Calculated properties

- Pt4Ta3, (110)-oriented film, ~7 Å thick, outermost Ta replaced by Mo: r2SCAN (remark: doubtful) WF 4.80 eV
- cubic Cu4PdTa in F-43m, V_Pd^0 center, relative to the pure elements, supercell of 24 atoms: HSE06 (remark: doubtful: it includes the strain energy of another functional's geometry) defect formation energy 3.77 eV
- rhombohedral CoAuO2 in R-3m, (11-20) slab, 7.2 Å thick film: HISS (remark: doubtful: it includes the strain energy of another functional's geometry) specific surface energy 1.24 J/m^2
- orthorhombic La3GeS2 in Immm, (001) slab, 12.5 Å thick film: HSE06 WF 2.01 eV